Calculated properties

AlIn3S4Se2 [Cm]
functional: HSE06 hybrid DFT
remark: doubtful: it includes the strain energy of another functional's geometry
energy relative to the composition-weighted average of In2S2Se and Al2S2Se in their I41md forms: -3.017 meV per atom